First-principles data

With r2SCAN, we obtain for Co2LaSi2 (Fmmm) a DOS within ~0.4 eV of E_F of 0.676 states/eV per atom and a maximum phonon frequency at Γ (simulation cell) of 383.8 cm-1. Calculations on Zn3S2Se (P31m) with r2SCAN0 yield a calculated band gap of 4.0 eV.